HSE06 predicts that an N dangling bond (backed by three Ga) with added H near the interface of HfO2 on GaN(0001) (1.3 Å into the GaN from interface 2, the N face, (000-1), of GaN against HfO2) (remark: one site in one model; the defect moves or rebonds away from this site; a lower structure may be missing; not checked against measurements) has a binding energy (positive if bound) relative to interstitial H 5.1 Å into the GaN (Fermi level at the VBM of GaN) of -0.41 eV.
HSE06 gives Si on Ga's site with added H near the interface of Al2O3 on GaN(0001) (0.9 Å into the GaN from interface 1, the Ga face, (0001), of GaN against Al2O3) (remark: one site in one model; the passivant doesn't stay bonded at the defect; not checked against measurements) a binding energy (positive if bound) relative to interstitial H 5.1 Å into the GaN (Fermi level at the VBM of GaN) of 0.86 eV and a binding energy (positive if bound) relative to interstitial H 5.1 Å into the GaN (Fermi level at mid-gap of GaN) of 0.86 eV.